Computed values

With r²SCAN, we obtain for an O atom (neighbours Ga at 1.84 Å (which has 4 O), Zn at 1.90 Å (3 O), Zn at 1.93 Å (4 O); 2.49 Å from the defect) at an O vacancy holding one H (charge +1; as H on metal; the missing O was bonded to 1 Ga and 3 Zn; nearest metals Zn at 1.5 Å, Zn at 2.1 Å, Zn at 2.1 Å, Ga at 2.4 Å and Zn at 3.4 Å) in a-Ga-Zn-O (cation ratio Ga:Zn = 1:5) (remark: such values missed their lab check; a learned potential made the glass) a C_Q (e²qQ/h) of ¹⁷O of 4.48 MHz and an asymmetry parameter η of the electric field gradient tensor of 0.22.